Calculated properties

* InAl$_2$As$_3$ [#9], holes: HSE06+SOC thermopower at 600 K for a doping level of 1e+18 cm⁻³ 591 μV/K, thermopower at 600 K for a doping level of 1e+19 cm⁻³ 394 μV/K, thermopower at 600 K for a doping level of 1e+20 cm⁻³ 211 μV/K, thermopower at 600 K for a doping level of 1e+21 cm⁻³ 87 μV/K
* ThNiSn [#216], n-type carriers: r2SCAN+SOC (remark: The undoped crystal's own electrons and holes change the coefficient by 10 μV/K or more up to 10¹⁹ per cm³ at 300 K, up to 10²⁰ at 600 K and up to 10²⁰ at 900 K, and the second set's often at heavier doping and lower temperature too. Those values hang on the gap, and on giving electrons and holes the same relaxation time. HSE06 gives these bands a gap of 0.20 eV) thermopower at 600 K for a doping level of 1e+18 cm⁻³ -27 μV/K, thermopower at 600 K for a doping level of 1e+19 cm⁻³ -74 μV/K, thermopower at 600 K for a doping level of 1e+20 cm⁻³ -223 μV/K, thermopower at 600 K for a doping level of 1e+21 cm⁻³ -101 μV/K
* calcite-type ScBO$_3$ [#167], holes: r2SCAN+SOC thermopower at 600 K for a doping level of 1e+18 cm⁻³ 853 μV/K, thermopower at 600 K for a doping level of 1e+19 cm⁻³ 655 μV/K, thermopower at 600 K for a doping level of 1e+20 cm⁻³ 457 μV/K, thermopower at 600 K for a doping level of 1e+21 cm⁻³ 261 μV/K
* CaCN$_2$ [#166], n-type carriers: r2SCAN+SOC thermopower at 600 K for a doping level of 1e+18 cm⁻³ -524 μV/K, thermopower at 600 K for a doping level of 1e+19 cm⁻³ -328 μV/K, thermopower at 600 K for a doping level of 1e+20 cm⁻³ -149 μV/K, thermopower at 600 K for a doping level of 1e+21 cm⁻³ -80 μV/K